Simulation summary

YRhZn$_2$Cd$_2$ (No. 44)
functional: LDA (VWN)
remark: doubtful: it includes the strain energy of another functional's geometry
excess enthalpy over a mechanical mixture of F-43m YRhZn$_4$ and F-43m YRhCd$_4$: 39.08 meV atom⁻¹